Simulation summary

crystal & symmetry & system & method & remark & result & measured \\
\hline
lead sulfide & R3m & - & PBEsol & - & calculated band gap 1.4 eV & PbS (Fm-3m): band gap 0.4 eV (298 K) \\
CoFe5 & P2/m & - & PBEsol & - & formation energy 0.0 eV per atom & - \\
HfCl4 & P2/c & - & rVV10 & doubtful & hole mass (harmonic mean over directions) 1.528 m_e & - \\
GaHg2NaS4 & I-42m & +1.5% biaxial strain in the (001) plane & LDA & - & mean electron effective mass 0.11 electron masses & - \\
La5As4Bi & I4/mmm & - & PBEsol & - & formation energy -1.4 eV per atom & - \\
Hf2S5Se3Sn2 & P3m1 & - & r2SCAN+D3(BJ) & - & mean electron effective mass 0.53 electron masses & - \\
Pb6S2SeTe3 & Pmmm & +1.5% biaxial strain in the (001) plane, other dimensions held & HSE06 & - & mean distance to the nearest neighbour 3.158 Å; shortest distance from Pb to its first shell of neighbours 3.129 Å; longest distance from Pb to its first shell of neighbours 3.239 Å & - \\
AlCaMgTl2 & I-4m2 & - & HSE06 & - & calculated band gap 0.0 eV & - \\
Ga2BN3 & Imm2 & at 10 GPa & PBEsol & doubtful & mean electron effective mass 0.40 electron masses & - \\
C3Hf2W2 & C2/m & - & vdW-DF3-opt1 & - & density of states within about 0.2 eV of the Fermi level 0.410 states/eV per atom & - \\
CaGeIn2O6 & R-3 & R-3 order with 20% unlike pairs & PBEsol & - & formation energy -2.0 eV per atom & - \\
Pb2SrTe3 & P-3m1 & - & r²SCAN & - & volume 36 Å³ per atom & - \\